Simulation summary

Within GGA-PBEsol, the (100) surface plane of Sn₄PSe₃ (No. 139) (14.5 Å slab) is found to have a near-Fermi-level density of states (DOS, window half-width ≈ 0.2 eV) of 0.458 states/eV per atom.

The (110) surface plane of Hf₄MoPd₃ (No. 123) (6.9 Å slab) was studied in HSE (remark: doubtful), where its near-Fermi-level density of states (DOS, window half-width ≈ 0.2 eV) equals 0.721 states/eV per atom.

The (100) surface of CaCuAl (Pnma) (14.0 Å film) was studied in WC, where its near-Fermi-level density of states (DOS, window half-width ≈ 0.2 eV) equals 0.451 states/eV per atom.

Within HSE, the (110) surface of NbPt2 (Immm) (9.1 Å film) is found to have a near-Fermi-level density of states (DOS, window half-width ≈ 0.2 eV) of 0.443 states/eV per atom.

Within BEEF-vdW, the (010) surface of Fe5As (Cmmm) (17.8 Å film) is found to have a near-Fermi-level density of states (DOS, window half-width ≈ 0.2 eV) of 0.925 states/eV per atom, a spin polarization around the Fermi energy of -19.16 % and a largest atomic spin magnetic moment of 2.634 Bohr magnetons.

The (112̄0) surface plane of Cr₂MoVN₄ (No. 187) (5.5 Å slab) was studied in GGA-PBEsol, where its near-Fermi-level density of states (DOS, window half-width ≈ 0.2 eV) equals 0.729 states/eV per atom.

Within DFT-LDA, the (110) surface plane of Ti₂VSn (No. 123) (4.7 Å slab) is found to have a near-Fermi-level density of states (DOS, window half-width ≈ 0.2 eV) of 1.258 states/eV per atom, a spin polarization around the Fermi energy of -6.81 % and a largest atomic spin magnetic moment of 1.506 Bohr magnetons.

Within TM, the (101) surface of Ir3Ge (I4/mcm) (6.6 Å film) is found to have a near-Fermi-level density of states (DOS, window half-width ≈ 0.2 eV) of 0.896 states/eV per atom.

Within HSE, a thin film exposing the (110) face of Sc₂PdCu₂ (with a thickness of about 12 Å, orientation given in the ordered crystal's own axes) is found to have a near-Fermi-level density of states (DOS, window half-width ≈ 0.2 eV) of 0.462 states/eV per atom.

A thin film exposing the (100) face of Ta₈Pd (roughly 10 Å in thickness, outermost Ta sites occupied by V) was studied in HSE, where its near-Fermi-level density of states (DOS, window half-width ≈ 0.2 eV) equals 0.717 states/eV per atom, its spin polarization around the Fermi energy equals 2.58 % and its largest atomic spin magnetic moment equals 2.390 Bohr magnetons.

Within DFT-LDA, the (001) surface plane of VMo₄ (No. 12) (10.7 Å slab) is found to have a near-Fermi-level density of states (DOS, window half-width ≈ 0.2 eV) of 0.779 states/eV per atom.

Within HSE, a thin film exposing the (001) face of RhSb (around 10 Å in thickness) (remark: doubtful) is found to have a near-Fermi-level density of states (DOS, window half-width ≈ 0.2 eV) of 0.291 states/eV per atom.

Within GGA-PBEsol, a thin film exposing the (110) face of MgAg₂Cu (roughly 11 Å in thickness, outermost Ag sites occupied by Au) is found to have a near-Fermi-level density of states (DOS, window half-width ≈ 0.2 eV) of 0.304 states/eV per atom.

Within GGA-PBEsol, the (110) surface plane of Cs₂TaBr₆ (No. 225) (3.8 Å slab) is found to have a near-Fermi-level density of states (DOS, window half-width ≈ 0.2 eV) of 1.561 states/eV per atom.

Within GGA-PBEsol, a thin film exposing the (110) face of MoNi₂Zn (roughly 7 Å in thickness, outermost Mo sites occupied by W) is found to have a near-Fermi-level density of states (DOS, window half-width ≈ 0.2 eV) of 0.692 states/eV per atom.

The (001) surface plane of HfNbSn (No. 139) (22.7 Å slab) was studied in rev-vdW-DF2, where its near-Fermi-level density of states (DOS, window half-width ≈ 0.2 eV) equals 0.539 states/eV per atom.

The (101̄0) surface plane of La₃In₂Ge (No. 164) (14.0 Å slab) was studied in vdW-DF3-opt1, where its near-Fermi-level density of states (DOS, window half-width ≈ 0.2 eV) equals 0.941 states/eV per atom.

Within r2SCAN+SOC, the (001) surface plane of AuSnSb (No. 198) (10.0 Å slab) is found to have a near-Fermi-level density of states (DOS, window half-width ≈ 0.2 eV) of 0.306 states/eV per atom.

Within HSE12s, Nb₃Al₂ (No. 127) is found to have a near-Fermi-level density of states (DOS, window half-width ≈ 0.2 eV) of 0.308 states/eV per atom.

Within r²SCAN, the (101̄0) surface plane of Ta₂Fe₃Ga (No. 194) (8.3 Å slab) is found to have a near-Fermi-level density of states (DOS, window half-width ≈ 0.2 eV) of 0.802 states/eV per atom, a spin polarization around the Fermi energy of 16.68 % and a largest atomic spin magnetic moment of 3.003 Bohr magnetons.

Within GGA-PBEsol, the (110) surface plane of Sc₃GaO (No. 63) (6.4 Å slab) is found to have a near-Fermi-level density of states (DOS, window half-width ≈ 0.2 eV) of 1.135 states/eV per atom.

A thin film exposing the (001) face of Mg₂Zr₂Zn (roughly 10 angstroms thick, using the ordered phase's crystallographic axes, outermost magnesium atoms replaced by cadmium) was studied in vdW-DF2, where its near-Fermi-level density of states (DOS, window half-width ≈ 0.2 eV) equals 0.931 states/eV per atom.

Within r²SCAN, a two-dimensional (2D) nanosheet of Nb₂Mo₃Se₁₀ (No. 8) (2 layers thick) is found to have a near-Fermi-level density of states (DOS, window half-width ≈ 0.2 eV) of 0.216 states/eV per atom.

The (110) surface plane of Y₂SbTe (No. 123) (18.3 Å slab) was studied in r2SCAN+SOC (remark: doubtful), where its near-Fermi-level density of states (DOS, window half-width ≈ 0.2 eV) equals 0.346 states/eV per atom.

The (110) surface plane of ordered In₀.₅Ga₀.₅Bi (No. 12) (12.8 Å slab) was studied in r²SCAN (remark: doubtful), where its near-Fermi-level density of states (DOS, window half-width ≈ 0.2 eV) equals 0.377 states/eV per atom.

Within DFT-LDA, the (100) surface of BaAgGa3 (I4mm) (6.7 Å film) (remark: doubtful) is found to have a near-Fermi-level density of states (DOS, window half-width ≈ 0.2 eV) of 0.670 states/eV per atom.

The (010) surface of La5IrGa2 (Pbam) (12.1 Å film) was studied in r2SCAN+SOC, where its near-Fermi-level density of states (DOS, window half-width ≈ 0.2 eV) equals 1.015 states/eV per atom.

Within GGA-PBEsol, FeCo₂ (No. 164) is found to have a near-Fermi-level density of states (DOS, window half-width ≈ 0.2 eV) of 1.150 states/eV per atom, a spin polarization around the Fermi energy of -76.49 % and a largest atomic spin magnetic moment of 2.660 Bohr magnetons.

Within GGA-PBEsol, Sc3Co2Zn (P4/mmm) is found to have a near-Fermi-level density of states (DOS, window half-width ≈ 0.2 eV) of 0.580 states/eV per atom, a Voigt–Reuss–Hill shear modulus of 51.81 GPa, a polycrystalline Young's modulus (Hill) of 134.2 GPa, a second-order elastic constant C11 of 183.6 GPa, a second-order elastic constant C12 of 73.87 GPa and a second-order elastic constant C13 of 78.98 GPa.

Within HSE, the (112̄0) surface plane of SrAu₃ (No. 166) (9.3 Å slab) is found to have a near-Fermi-level density of states (DOS, window half-width ≈ 0.2 eV) of 0.235 states/eV per atom.

BaSi₂ (barium silicide) (No. 191) was studied in OFR2, where its near-Fermi-level density of states (DOS, window half-width ≈ 0.2 eV) equals 0.619 states/eV per atom and its average band velocity magnitude at E_F equals 5.578 10⁵ m/s.

Within r2SCAN+SOC, PtAuAg₂ (No. 12) is found to have a near-Fermi-level density of states (DOS, window half-width ≈ 0.2 eV) of 0.384 states/eV per atom and an average band velocity magnitude at E_F of 7.570 10⁵ m/s.